Computed values

Within DFT-PBEsol, Zn₃CdSeS₂Te in Cm, No. 8 is found to have a highest zone-centre vibration of the computed cell of 301.4 cm⁻¹, an energy of mixing from Zn4SeS2Te and Cd4SeS2Te in the Cm structure of -14.37 meV/atom and a hole mass (harmonic mean over directions) of 0.260 m_e.
Within DFT-PBEsol, SrSnO3 in R-3 is found to have a highest zone-centre vibration of the computed cell of 594.8 cm⁻¹.
Within DFT (r2SCAN), delafossite CuScO2 in R-3m is found to have a highest zone-centre vibration of the computed cell of 700.6 cm⁻¹.
Within PET-OMAD-S (machine-learned potential), TiGe in Cmcm, No. 63 is found to have a highest zone-centre vibration of the computed cell of 309.8 cm⁻¹.
Within DFT-PBEsol, BaCa₂SiO₅ in P4̄2m, No. 111 is found to have a highest zone-centre vibration of the computed cell of 898.5 cm⁻¹.
Within hybrid DFT (HSE06), SrCaAlNbO₆ in F4̄3m, No. 216 is found to have a highest zone-centre vibration of the computed cell of 890.0 cm⁻¹.
Within hybrid DFT (HSE06), MgMnCu4Si2S8 in Pm is found to have a highest zone-centre vibration of the computed cell of 528.6 cm⁻¹, a largest spin moment on one atom of 4.470 μB and an energy of mixing from MgCu2SiS4 and MnCu2SiS4 in the Pmn21 structure of 0.013 meV/atom.
Within DFT-PBEsol, cubic CaIn₂S₄ is found to have a highest zone-centre vibration of the computed cell of 341.0 cm⁻¹.
Si₂SO₃ in C2, No. 5 was studied in r2SCAN+D3(BJ)-ATM, where its highest zone-centre vibration of the computed cell equals 1070 cm⁻¹ and its energy of mixing from SiS2 and SiO2 in the I-42d structure equals 59.51 meV/atom.
RbGaBrCl₂ in P1, No. 1 was studied in DFT (r2SCAN), where its highest zone-centre vibration of the computed cell equals 359.9 cm⁻¹ and its energy of mixing from RbGaCl3 and RbGaBr3 in the C2/m structure equals 0.875 meV/atom.
Within r2SCAN+rVV10, Sn₂SO₂ in Cm, No. 8 is found to have a highest zone-centre vibration of the computed cell of 631.0 cm⁻¹.
TiAs₂S₆ in R3, No. 146 was studied in HSE06+D3, where its highest zone-centre vibration of the computed cell equals 427.5 cm⁻¹.
Within DFT-PBEsol, Zn₂CdAl₃Bi₃Te₃ in Cm, No. 8 is found to have a highest zone-centre vibration of the computed cell of 298.1 cm⁻¹ and an energy of mixing from CdAlBiTe and ZnAlBiTe in the R3m structure of -1.656 meV/atom.
BaZrO₃ in R3̄, No. 148 was studied in DFT (r2SCAN), where its highest zone-centre vibration of the computed cell equals 649.2 cm⁻¹.
Within DFT (r2SCAN), KHS in P1 is found to have a highest zone-centre vibration of the computed cell of 4288 cm⁻¹.
Within SevenNet-l3i5 (machine-learned potential), AlO in I4/mmm, No. 139 is found to have a highest zone-centre vibration of the computed cell of 628.4 cm⁻¹.
YGaTe₃ in Cmc2₁, No. 36 was studied in rVV10, where its highest zone-centre vibration of the computed cell equals 205.8 cm⁻¹.
MoCoPt₂ in Cmcm, No. 63 was studied in EAM (force field), where its highest zone-centre vibration of the computed cell equals 224.4 cm⁻¹ and its energy of mixing from MoCo3 and MoPt3 in the P63/mmc structure equals -84.42 meV/atom.
NiCN₂ in R3̄m, No. 166 (-1.5% biaxial strain in the (0001) plane) was studied in DFT (r2SCAN), where its highest zone-centre vibration of the computed cell equals 2157 cm⁻¹, its largest spin moment on one atom equals 1.505 μB, its energy relative to the unstrained cell equals 2.905 meV/atom and its mean in-plane stress, positive in tension equals -3.228 GPa.
Within DFT-PBEsol, BaPbO₃ in I4/mcm, No. 140 (on the lattice of BaZrO3) is found to have a highest zone-centre vibration of the computed cell of 698.2 cm⁻¹.
K₂MgBr₂I₂ in I4/mmm, No. 139 was studied in hybrid DFT (HSE06), where its highest zone-centre vibration of the computed cell equals 196.3 cm⁻¹.
Na₂O in P4₂/mnm, No. 136 was studied in MACE-MPA-0+D3(BJ) (machine-learned potential), where its highest zone-centre vibration of the computed cell equals 384.1 cm⁻¹.
Within DFT (r2SCAN), Sc₂Au₂SnGe in P4̄m2, No. 115 is found to have a highest zone-centre vibration of the computed cell of 256.7 cm⁻¹ and an energy of mixing from ScAuSn and ScAuGe in the F-43m structure of 14.76 meV/atom.
Within rVV10, InGa₃Bi₄S₄ in P1, No. 1 is found to have a highest zone-centre vibration of the computed cell of 273.7 cm⁻¹ and an energy of mixing from InBiS and GaBiS in the C2/m structure of 1.322 meV/atom.